First-principles data

[HSE06] α-aluminium oxide, complex formed by a gallium dopant on an aluminum site and a gallium dopant on an aluminum site, charge +1, spin 1/2, about C1 symmetry, nucleus: O with 2 Al at 1.86 to 1.91 Å and 1 Ga at 2.15 Å, with the most spin: p-projected spin magnetization within the atom's PAW sphere = 0.541 electrons